Q: What does r2SCAN+rVV10 with HSE06 band edges give for monolayer BiOCl stacked on monolayer GeH?
A: The conduction band offset E_c(BiOCl) − E_c(GeH) is -1.50 eV.

Task: estimate the r2SCAN+rVV10 result for cubic RuAl(110)/trigonal SrMg₂As₂(0001), coincidence cell 3.
Answer: minimum atom–atom distance between film and substrate 2.55 Å and interfacial dipole energy 1.83 eV